Formula & Space group & Functional & Remark & Enthalpy of formation [eV per atom] & observed \\
\hline
CdAl$_{2}$O$_{4}$ & P$\bar{4}$2m, no. 111 & RPA@r2SCAN & doubtful: it includes the strain energy of another functional's geometry & -2.63 & CdAl2O4 (phase not stated): formation enthalpy = -458.8 kcal/mol (298 K) \\